Task: estimate the r²SCAN result for barium calcium platinum arsenide (BaCaPtAs₂) in C2/m.
Answer: theoretical density 6.69 g cm⁻³, energy relative to competing phases 53 meV/atom, cohesive energy Ec 4.27 eV atom⁻¹ and total density of states (TDOS) at EF 0.27 per eV per atom

Q: What does r²SCAN give for yttrium magnesium oxide (YMgO) in Cmce?
A: The theoretical density is 3.41 g cm⁻³, the energy relative to competing phases is 66 meV/atom, the cohesive energy Ec is 5.02 eV atom⁻¹ and the total density of states (TDOS) at EF is 0.17 per eV per atom.

Task: estimate the r²SCAN result for zinc tin phosphide in P4̄2c.
Answer: theoretical density 4.52 g cm⁻³, energy relative to competing phases -25 meV/atom and cohesive energy Ec 3.15 eV atom⁻¹
Experimentally, ZnSnP2 (chalcopyrite, I-42d) has a density of 4.527 g/cm³ (X-ray).

Task: estimate the r²SCAN result for BC₃N in P3m1.
Answer: theoretical density 2.13 g cm⁻³, energy relative to competing phases 6 meV/atom, cohesive energy Ec 7.31 eV atom⁻¹ and total density of states (TDOS) at EF 0.01 per eV per atom

Q: What does r²SCAN give for the Mn-Pt-Al compound Mn₂PtAl in I4/mmm?
A: The theoretical density is 9.36 g cm⁻³, the energy relative to competing phases is 113 meV/atom, the cohesive energy Ec is 4.45 eV atom⁻¹ and the total density of states (TDOS) at EF is 0.39 per eV per atom.

Task: estimate the r2SCAN+rVV10 result for dwornikite (NiSO₄·H₂O).
Answer: theoretical density 3.44 g cm⁻³, energy relative to competing phases -33 meV/atom and cohesive energy Ec 4.34 eV atom⁻¹
Experimentally, it has a density of 3.357 g/cm³ (monoclinic, 293 K, X-ray density, powder X-ray diffraction).

Q: What does r2SCAN+rVV10 give for chromium iridium oxide (CrIr₂O₇) in Cmc2₁?
A: The theoretical density is 8.50 g cm⁻³, the energy relative to competing phases is 114 meV/atom, the cohesive energy Ec is 5.06 eV atom⁻¹ and the total density of states (TDOS) at EF is 0.36 per eV per atom.

Q: What does r²SCAN give for yttrium magnesium zirconium oxide (Y₂MgZrO₆) in R3?
A: The theoretical density is 4.96 g cm⁻³, the energy relative to competing phases is 100 meV/atom and the cohesive energy Ec is 6.84 eV atom⁻¹.

Task: estimate the r2SCAN+rVV10 result for manganese beryllium antimonide (MnBe₂Sb) in P3m1.
Answer: theoretical density 5.47 g cm⁻³, energy relative to competing phases 22 meV/atom, cohesive energy Ec 3.67 eV atom⁻¹ and total density of states (TDOS) at EF 0.19 per eV per atom

Task: estimate the r²SCAN result for SrAgAuGe in Cmcm.
Answer: theoretical density 8.23 g cm⁻³, energy relative to competing phases 83 meV/atom, cohesive energy Ec 3.47 eV atom⁻¹ and total density of states (TDOS) at EF 0.39 per eV per atom

Task: estimate the r²SCAN result for Cu3HfO5 in Cm.
Answer: theoretical density 7.26 g cm⁻³, energy relative to competing phases 194 meV/atom and cohesive energy Ec 5.17 eV atom⁻¹

Task: estimate the r²SCAN result for the Ba-Pt-In compound BaPt₅In₂ in Imm2.
Answer: theoretical density 13.69 g cm⁻³, energy relative to competing phases 19 meV/atom, cohesive energy Ec 5.07 eV atom⁻¹ and total density of states (TDOS) at EF 0.42 per eV per atom

Q: What does r²SCAN give for sodium indate in R3̄m?
A: The theoretical density is 5.70 g cm⁻³, the energy relative to competing phases is -171 meV/atom and the cohesive energy Ec is 4.17 eV atom⁻¹.

Q: What does r²SCAN give for rubidium titanium cadmium arsenide (RbTiCdAs₂) in Cmmm (treated as non-magnetic)?
A: The theoretical density is 4.68 g cm⁻³, the cohesive energy Ec is 3.11 eV atom⁻¹ and the total density of states (TDOS) at EF is 0.221 per eV per atom.

Q: What does r²SCAN give for O₄SSr₂W in P2/c?
A: The theoretical density is 4.86 g cm⁻³, the energy relative to competing phases is 86 meV/atom and the cohesive energy Ec is 5.93 eV atom⁻¹.

Task: estimate the PBEsol result for lanthanum iron cobalt germanide (La₂Fe₃CoGe₄) in C222.
Answer: theoretical density 7.94 g cm⁻³, energy relative to competing phases 1 meV/atom and total density of states (TDOS) at EF 0.56 per eV per atom